| Compound | Method | Maximum PM-phase persistent d-shell moment [μB] | Largest equal-time local magnetic moment of any d shell [μB] | Quasi-particle mass in units of the bare band mass |
|---|---|---|---|---|
| beta-Nb$_{2}$N | PBEsol+DMFT | 0.068 | 1.677 | 1.096 |